First-principles data

a-InGaZnO4 at a low density of 5.24 g/cm³, Zn atom (bonded to 4 O at 1.92 to 2.18 Å), defect-free, quenched sample 4; DFT-r2SCAN (remark: such values missed their lab check; a learned potential made the glass); quadrupole coupling C_Q of ⁶⁷Zn 31.9 MHz; field-gradient asymmetry η 0.13